Simulation summary

Compound	Space group	System	Method	Remark	Result
hydrogen-terminated germanium (111) with one hydrogen atom on each outermost germanium atom	-	surface Ge atom (bonded to 3 Ge, and to Si of the adsorbate; 0.1 Å above the adsorbate-free surface's top heavy atom) beside the adsorbed product of the step Ge-H* + SiMe3(NMe2) → Ge-SiMe3* + HNMe2, at a coverage of 0.80/nm²	r2SCAN+rVV10	the product may have lower forms	Ge-Ge bond distance 2.45 Å; Ge(surface)-Si(adsorbate) bond distance 2.42 Å
polar orthorhombic Hf0.5Zr0.5O2 (space group 29) with cation-site Sr at 6.25% and compensating O vacancies on 3.12% of the O sublattice	-	(111) epitaxial film, biaxial strain of -2%, alloy modelled by one Hf15Zr15Sr2O62 SQS, spatially uniform switching via a tetragonal structure	r2SCAN+rVV10	not checked against measurements; the tetragonal structure is distorted; the reversed state isn't stable	energy barrier to the tetragonal phase 29.9 meV per formula unit
the reaction SiHCl3* → SiHCl2* + Cl* on Ni-terminated δ-Ni2Si(100) (axes b < a < c) precovered with 2.9 PF3 per nm²	-	1.05 nm² cell	harmonic transition-state theory on RPBE//rev-vdW-DF2	the layer rearranges into a higher form than its reference, and a lower one may exist; an adsorbed state may be short-lived; it may split as it lands; the reactant is unbound in this method, so this means little	log10(k_1/s⁻¹), forward step, T = 200 °C 7.2; log10(k_1/s⁻¹), forward step, T = 300 °C 8.1; log10(k_1/s⁻¹), forward step, T = 400 °C 8.8
adsorbate-free Ta(110) surface	-	ordered monolayer of the sulfonic acid C8H18O3S (R-SO3H → RSO3* + ½ H2, R = octyl), grafting density 5.21 molecules/nm², 2 per simulation cell	rev-vdW-DF2	this kind of calculation missed its lab check; such tilts were far too large	average chain tilt angle with respect to the surface normal 23 °
gaseous GaCl2I	-	name: dichloroiodogallium	binary-encounter-Bethe (BEB) theory on G0W0 levels//ωB97X-D3(BJ)	not checked against measurements	ionization rate constant K_iz for Maxwellian electrons at T_e = 2 eV 3.8e-16 m³/s; ionization rate constant K_iz for Maxwellian electrons at T_e = 3 eV 3.4e-15 m³/s; ionization rate constant K_iz for Maxwellian electrons at T_e = 5 eV 2.2e-14 m³/s; ionization rate constant K_iz for Maxwellian electrons at T_e = 10 eV 1.1e-13 m³/s
magnesium aluminum oxide MgAl2O4	Fd-3m, no. 227	spinel structure, uniaxial tension along [111], other stresses relaxed	DFT-r2SCAN	not checked against measurements	critical engineering strain ε_c at peak tensile stress 17.5 %
In-Zn-O in the amorphous phase (In:Zn at. ratio 1:3)	-	Zn atom (neighbours O at 1.84, 1.84 and 1.89 Å; nearest metal Zn at 2.90 Å; 2.14 Å from the defect) at an O vacancy (charge +2; the missing O was bonded to 2 In and 2 Zn; nearest metals Zn at 2.1 Å, Zn at 2.5 Å, In at 2.5 Å, Zn at 2.9 Å and In at 2.9 Å)	HSE06 on r2SCAN geometries	such values missed their lab check; a learned potential made the glass; includes a lasting rearrangement of the glass	⁶⁷Zn quadrupolar coupling constant C_Q 62.2 MHz; electric-field-gradient (EFG) asymmetry η 0.18
Ge4 S1 Se3	P-1, no. 2	point defect N_S, atomically ordered alloy, each species in equilibrium with its pure elemental phase	r2SCAN+rVV10 with HSE06 band edges	not checked against measurements	E_form (E_F at midgap) 1.49 eV; favored charge state for the Fermi level at the gap center -1 e
bare Ni(111)	-	C atom (in CO; bonded to O, and to 3 Ni of the surface) of reacted Mo(CO)6 (split into C5MoO5 (on Ni) and CO (on Ni)), coverage 1.20 per nm²	r2SCAN ΔSCF on r2SCAN+rVV10 geometries	not checked against measurements; other products may be lower	C 1s core-level shift (work function of the adsorbate-free surface added) with respect to C bound to O and Mo in gaseous molybdenum hexacarbonyl -3.23 eV; initial-state part of the C 1s shift (relative to C bonded to O and Mo in gaseous hexacarbonylmolybdenum, after adding the adsorbate-free surface's work function) -0.38 eV; final-state (screening) part of the C 1s shift (relative to C bonded to O and Mo in gaseous hexacarbonylmolybdenum, after adding the adsorbate-free surface's work function) -2.85 eV
the reaction Ru(tmm)(CO)3(g) + 26/9 O3(g) → Ru(s) + 4 CO2(g) + 3 CO(g) + 7/3 H2(g) + 2/3 H2O(g)	-	tmm: trimethylenemethane	RPBE//rev-vdW-DF2	this method missed its lab check, putting depositions too far uphill	reaction energy without zero-point or thermal corrections -19.31 eV; Gibbs free energy of reaction at 200 °C and 1 bar partial pressure of each gas -23.63 eV; Gibbs free energy of reaction at 300 °C and 1 bar partial pressure of each gas -24.44 eV; Gibbs free energy of reaction at 400 °C and 1 bar partial pressure of each gas -25.25 eV
dissociation of adsorbed SiBr3CH3 to adsorbed SiBr3 and CH3 on Si-terminated TiSi(210) (lattice constants b < c < a)	-	-	RPBE//rev-vdW-DF2	not checked against measurements	reaction energy E_rxn, non-interacting separate adsorbates -0.27 eV
W2C	P-31m	interstitial Cl, under 1 bar each of HCl and H2, if no compound forms	r2SCAN+rVV10 on rescaled r2SCAN geometries	not checked against measurements	base-10 logarithm of the solid solubility of chlorine at 100 °C in atoms per matrix atom -87.9; base-10 logarithm of the solid solubility of chlorine at 400 °C in atoms per matrix atom -51.4; base-10 logarithm of the solid solubility of chlorine at 800 °C in atoms per matrix atom -34.4